{"formula": "SO2", "sg": "No. 41", "case": "+1.6% strain along [100], no Poisson relaxation", "xc": "HSE06+D3", "theoretical energy band gap [eV]": 4.55}
{"formula": "Rb3NaAu2P2", "sg": "No. 6", "xc": "DFT-HSE06", "theoretical energy band gap [eV]": 1.30}
{"formula": "YAg7O12", "sg": "No. 204", "xc": "DFT-HSE06", "theoretical energy band gap [eV]": 0.00}
{"formula": "FeWP2", "sg": "No. 187", "xc": "DFT-r2SCAN", "theoretical energy band gap [eV]": 0.00}